We ran DFT (LDA) on BaSrSH2 (space group C2/m, #12) (remark: doubtful: it includes the strain energy of another functional's geometry) and found that its energy relative to the composition-weighted average of Ba2SH2 and Sr2SH2 in their P-3m1 forms is 11.72 meV/atom.